Calculations on the band of the Si-H stretch of SiH bonded to Ge and two Si (one mode per cell) beside the reacting site before the step B2H6(g) → BH3* + BH3(g) (at two bonded surface atoms (bare Ge and bare Ge)) on otherwise H-passivated (110) surface of Si (computational cell 1.3 nm² in area) with r²SCAN+rVV10 yield a harmonic normal-mode frequency of 2129 cm-1, a Morse-estimated fundamental ν$_{01}$ of 2048 cm-1 and a harmonic vibrational frequency upon H-to-D isotopic substitution of 1531 cm-1.
Calculations on the band of the skeletal bend at N bonded to Al, two C and Hf (mixed with the rock of CH3 bonded to N; the higher in wavenumber of 2 such; one mode per cell) at the reacting site after the step Hf(NMe2)4 → Hf(NMe2)3* + NMe2* on pristine Al(111) (computational cell 1.1 nm² in area) with r²SCAN+rVV10 (remark: such values missed their lab check in r2SCAN+rVV10; the product may have lower forms) yield a harmonic normal-mode frequency of 482 cm-1 and a harmonic vibrational frequency upon H-to-D isotopic substitution of 421 cm-1.
With PBEsol, we obtain for the band of the bend of OH bonded to Hf and In (one mode per cell) at the reacting site after the step Hf-O-H* + InMe3 → Hf-O-InMe2* + CH4 (earlier: HfCl4 binds at O-H and loses Cl as HCl, then H2O replaces the grafted group's Cl with OH, releasing HCl (three times)) on α-cristobalite SiO2(101) with 4.9 single silanols per nm² (1.6 nm² cell) (remark: such values missed their lab check in r2SCAN+rVV10; noisy force constants; the product may have lower forms) a harmonic normal-mode frequency of 622 cm-1.
With r2SCAN, we obtain for a C–Y defect pair (C$_\text{O}$–Y$_\text{Zr}$) in HfZrO$_{4}$ [No. 7] (polar orthorhombic phase, Hf and Zr in alternate (001) planes, charge -1, at a 4-fold site of O, C1 symmetry, local vibrational mode: the only one, an asymmetric Hf-C-Zr stretch) (remark: its lab check passed, but had no case like this) a mode frequency (harmonic) of 850 cm-1 and a harmonic frequency with ¹³C substituted for ¹²C at the defect C atom of 822 cm-1.
With r²SCAN+rVV10, we obtain for the band of the bend of OH bonded to two Hf (the 2nd highest in wavenumber of 4 such; one mode per cell) at the reacting site after the step O-H* + O-HfCl3* → (O)2HfCl2* + HCl (earlier: HfCl4 binds at O-H and loses Cl as HCl; one surface proton had also moved) on HfO$_{2}$(001) (monoclinic, hydroxylated, 7.6 bridging OH/nm²) (computational cell 1.1 nm² in area) (remark: such values missed their lab check in r2SCAN+rVV10; the product may have lower forms) a harmonic normal-mode frequency of 787 cm-1 and a harmonic vibrational frequency upon H-to-D isotopic substitution of 589 cm-1.
Calculations on a N–vacancy defect pair (N$_\text{O}$–v$_\text{O}$) in tetragonal rutile SnO$_{2}$ (charge +1, Cs but nearly C2v symmetry, local vibrational mode: the only one) with r2SCAN (remark: its lab check passed, but had no case like this) yield a mode frequency (harmonic) of 830 cm-1 and a harmonic vibrational frequency with the defect's ¹⁴N replaced by ¹⁵N of 805 cm-1.
With PBEsol at r²SCAN's lattice, we obtain for Al on Zn's site in ZnTe [F-43m] (charge +1, Td symmetry, local vibrational mode: the only one, 3-fold degenerate) an ω$_{harm}$ (64-site cell, 1 k-point) of 292 cm-1.
Calculations on the band of the N-H stretch of NH bonded to three Ru (one mode per cell) at the reacting site after the step NH2* → NH* + H* (earlier: NH2 is adsorbed alone) on pristine Ru(0001) (computational cell 1.0 nm² in area) with rev-vdW-DF2 (remark: such values missed their lab check in r2SCAN+rVV10; the product may have lower forms) yield a harmonic normal-mode frequency of 3336 cm-1.
Calculations on the band of the symmetric C-H stretch of CH3 bonded to O (2 modes per cell) at the reacting site after the step N-H* + SiPh(OMe)3 → N-SiPh(OMe)2* + MeOH on β-Si$_{3}$N$_{4}$(0001) surface terminated with 6.0 NH$_{2}$ and 6.0 NH per nm² (computational cell 1.5 nm² in area) with PBEsol (remark: such values missed their lab check in r2SCAN+rVV10; the product may have lower forms) yield an intensity-weighted average harmonic wavenumber of 2909 cm-1.
With RPBE, we obtain for a C–C defect pair (C$_\text{S}$–C$_\text{S}$) in 2H-WS$_{2}$ [No. 194] (2H polytype, at the measured lattice, charge -1, D3h symmetry, local vibrational mode: the highest of 5, shared by the defect's C and C, 2-fold degenerate) a mode frequency (harmonic) of 707 cm-1.
Calculations on the band of the bend of SiH bonded to two C and Si (the higher in wavenumber of 2 such; one mode per cell) beside the reacting site before the step C2H2(g) → C2H2* (at the two atoms of one dimer (bare Si and bare Si)) on 3C-SiC(001) 2×1, H-terminated except at the reacting site (computational cell 1.5 nm² in area) with rev-vdW-DF2 (remark: less sure, as it couples to atoms that were held) yield a harmonic normal-mode frequency of 707 cm-1.
With RPBE at r²SCAN's lattice, we obtain for a Zr–H defect pair (Zr$_\text{Al}$–H$_\text{i}$) in wurtzite AlN [No. 186] (charge 0, Cs symmetry, local vibrational mode: the 3rd highest of 3) a mode frequency (harmonic) of 1253 cm-1.
Calculations on the band of the skeletal bend at CH bonded to two C and Rh (mixed with the skeletal bend at Rh bonded to two C and 9 Rh; the highest in wavenumber of 3 such; one mode per cell) at the reacting site before the step C5H5* + H* → CpH (earlier: CpH dissociates at a bond to H) on pristine Rh(111) (computational cell 1.0 nm² in area) with PBEsol (remark: such values missed their lab check in r2SCAN+rVV10) yield a harmonic normal-mode frequency of 740 cm-1.
Calculations on a F–Si defect pair (F$_\text{O}$–Si$_\text{Ge}$) in alpha-quartz GeO$_{2}$ [No. 152] (charge +1, C1 symmetry, local vibrational mode: the 3rd highest of 9) with RPBE at r²SCAN's lattice (remark: its lab check passed, but had no case like this; may lie within the host's longitudinal optical band) yield a mode frequency (harmonic) of 976 cm-1.
With PBEsol, we obtain for the band of the antisymmetric deformation of CH3 bonded to N (4 modes per cell) at the reacting site after the step SiMe3(NMe2) → SiMe3* + NMe2* on clean β-Ga$_{2}$O$_{3}$(010) surface (computational cell 1.4 nm² in area) (remark: such values missed their lab check in r2SCAN+rVV10; the product may have lower forms) an intensity-weighted average harmonic wavenumber of 1430 cm-1.
With PBEsol at r²SCAN's lattice, we obtain for a N–P defect pair (N$_\text{O}$–P$_\text{Si}$) in zircon-type ZrSiO$_{4}$ (charge -2, Cs symmetry, local vibrational mode: the highest of 3, mainly a stretch of P-N) (remark: its lab check passed, but had no case like this; may lie within the host's longitudinal optical band) a mode frequency (harmonic) of 1128 cm-1.
Calculations on the band of the Mo-O stretch of O bonded to Mo (one mode per cell) at the reacting site after the step MoOCl4 → MoOCl3* + Cl* on pristine Mo(110) (computational cell 1.1 nm² in area) with r²SCAN+rVV10 (remark: such values missed their lab check in r2SCAN+rVV10; the product may have lower forms) yield a harmonic normal-mode frequency of 946 cm-1.
With PBEsol, we obtain for the band of the rock of CH2 bonded to C and N (mixed with the rock of CH3 bonded to C; the lower in wavenumber of 2 such; 2 modes per cell) at the reacting site before the step O-SiH2(NEt2)* + H2O → O-SiH2(OH)* + HNEt2 (earlier: SiH2(NEt2)2 binds at O-H and loses NEt2 as HNEt2) on amorphous InGaZnO$_{4}$ with a surface OH density of 6.9 nm⁻² (computational cell 1.2 nm² in area) (remark: such values missed their lab check in r2SCAN+rVV10; one small patch, and a learned potential made the glass) an intensity-weighted average harmonic wavenumber of 766 cm-1.
Calculations on the band of the bend of GeH bonded to three Ge (4 modes per cell) beside the reacting site before the step Si2H6(g) → Si2H5* + H* (at two bonded surface atoms (bare Ge and bare Ge)) on otherwise H-covered Ge(110) (1.4 nm² cell) with rev-vdW-DF2 yield an intensity-weighted average harmonic wavenumber of 542 cm-1.
Calculations on the band of the symmetric C-H stretch of CH3 bonded to Si (3 modes per cell) at the reacting site after the step O-H* + SiMe3(NMe2) → O-SiMe3* + HNMe2 on hydroxylated bixbyite-type Y$_{2}$O$_{3}$(111) (3.1 bridging OH nm⁻²) (computational cell 1.9 nm² in area) with rev-vdW-DF2 (remark: such values missed their lab check in r2SCAN+rVV10; the product may have lower forms) yield an intensity-weighted average harmonic wavenumber of 2895 cm-1.
Calculations on the band of the antisymmetric Al-O stretch of OH bonded to two Al (one mode per cell) at the reacting site after the step Ru(chd)(CO)3 → Ru(chd)(CO)2* + CO (chd = 1,3-cyclohexadiene) on hydroxylated (0001) surface of α-Al$_{2}$O$_{3}$ at a bridging OH coverage of 15.3 nm⁻² (computational cell 1.4 nm² in area) with PBEsol (remark: such values missed their lab check in r2SCAN+rVV10; the product may have lower forms; less sure, as it couples to atoms that were held) yield a harmonic normal-mode frequency of 568 cm-1.
With PBEsol at r²SCAN's lattice, we obtain for a Sn–F defect pair (Sn$_\text{Ga}$–F$_\text{i}$) in wurtzite GaN [No. 186] (charge +1, C1 symmetry, local vibrational mode: the 2nd highest of 3, in a phonon gap) (remark: its lab check passed, but had no case like this) a mode frequency (harmonic) of 448 cm-1.
With HSE06 at r²SCAN's lattice, we obtain for a N–Na defect pair (N$_\text{O}$–Na$_\text{Zn}$) in zincite (ZnO) (charge +2, C1 symmetry, local vibrational mode: the 2nd highest of 2, mostly of atoms other than the defect's N, in a phonon gap) (remark: its lab check passed, but had no case like this) a mode frequency (harmonic) of 360 cm-1.
With PBEsol at r²SCAN's lattice, we obtain for an O–P defect pair (O$_\text{P}$–P$_\text{In}$) in cubic InP [No. 216] (charge +3, C3v symmetry, local vibrational mode: the highest of 5 found about its light atoms, mainly a stretch of P-O) an ω$_{harm}$ (64-site cell, 1 k-point) of 1067 cm-1.